compound & system & method & remark & NQCC of ¹¹⁵In [MHz] & site spin magnetisation (Voronoi-cell integration) [electrons] \\
\hline
cubic In2O3 & nitrogen-hydrogen pair (N_O–H_i), charge +1, spin 1/2, about C1 symmetry, nucleus: In with 5 O at 2.09 to 2.20 Å and 1 N at 2.55 Å, 2.55 Å from the atom with the most spin & PBEsol on HSE06 geometries & this charge is never the stable one & -96.3 & 0.013 \\